Computed values

1. ordered WS₁.₂Se₀.₈ in Cm, neutral Seᵢ, 30-site supercell, all Δμ = 0 relative to the elemental phases: PET-OMat-S+D3(BJ) (machine-learned potential) defect formation enthalpy ΔHf 3.66 eV
2. CaPbMo₂O₈ in I4̄, neutral Cuᵢ, 24-site supercell, all Δμ = 0 relative to the elemental phases: r²SCAN+rVV10 (remark: doubtful: it includes the strain energy of another functional's geometry) defect formation enthalpy ΔHf 3.05 eV
3. SnSi₅Ge₆ in P3m1, neutral Sn_{Ge} (site 6 of 6), 36-site supercell, all Δμ = 0 relative to the elemental phases: PBEsol (remark: doubtful: it includes the strain energy of another functional's geometry) defect formation enthalpy ΔHf 0.25 eV
4. In₇P₅As₂ in Cm, neutral As_{In} (site 4 of 4), 28-site supercell, all Δμ = 0 relative to the elemental phases: PET-MAD-S 1.6 (machine-learned potential) defect formation enthalpy ΔHf 2.16 eV
5. Ag3Cd in P63/mmc, neutral Ag-on-Cd antisite, 24-atom cell, Ag-rich: PBE (remark: doubtful: it includes the strain energy of another functional's geometry) defect formation enthalpy ΔHf -0.06 eV
6. Ca₃Ag₃P₂As in P3, neutral Agᵢ, 27-site supercell, all Δμ = 0 relative to the elemental phases: LDA (remark: doubtful: it includes the strain energy of another functional's geometry) defect formation enthalpy ΔHf 3.20 eV
7. ZrSSe in P3m1, neutral S-on-Se antisite, 27-atom cell, from the pure elements: SevenNet-l3i5+D3(BJ) (machine-learned potential) defect formation enthalpy ΔHf -0.42 eV
8. Nb₂CN in Imm2, neutral v_{N}, 32-site supercell, all Δμ = 0 relative to the elemental phases: SevenNet-0 (machine-learned potential) defect formation enthalpy ΔHf 2.45 eV
9. TaMo3S4Se4 in P3m1, neutral Se vacancy (site 2 of 4), 36-atom cell, from the pure elements: PET-OMat-S (machine-learned potential) (remark: doubtful: it includes the strain energy of another functional's geometry) defect formation enthalpy ΔHf 2.76 eV
10. TaW₂MoN₄ in P3m1, neutral W_{Mo}, 32-site supercell, all Δμ = 0 relative to the elemental phases: r²SCAN+SOC (remark: doubtful: it includes the strain energy of another functional's geometry) defect formation enthalpy ΔHf 0.28 eV
11. monoclinic ZrO2 in P21/c, neutral O vacancy (3-fold site), 24-atom cell, Zr-rich: revTPSS (remark: doubtful: it includes the strain energy of another functional's geometry) defect formation enthalpy ΔHf 1.04 eV
12. ordered In₀.₅Ga₀.₅AlO₃ in R3, neutral Oᵢ, 40-site supercell, all Δμ = 0 relative to the elemental phases: r²SCAN (remark: doubtful: it includes the strain energy of another functional's geometry) defect formation enthalpy ΔHf 2.62 eV